Cd5Te4S (P3m1), (11-20) surface plane | r2SCAN+rVV10 | surface energy: 0.3 J/m²
magnesium fluoride (MgF2) (Pa-3), (221) surface plane | r²SCAN | surface energy: 0.8 J/m²
Ta2NbAu2 (I4/mmm), (001) surface plane | r²SCAN | surface energy: 1.7 J/m²
Ni4GeSi3 (P2_1/m), (001) surface plane, non-spin-polarized | r²SCAN | surface energy: 1.6 J/m²
HoGaO3 (Pnma), (121) surface | r2SCAN+rVV10 | surface energy: 1.8 J/m²
CuGePS (R3m), (01-18) surface plane | r²SCAN | surface energy: 0.7 J/m²
La2Mn2Co15 (R-3m), (01-12) surface plane | r²SCAN | surface energy: 1.8 J/m²
Y3Rh4Hg (R-3m), (11-26) surface plane | r²SCAN | surface energy: 1.5 J/m²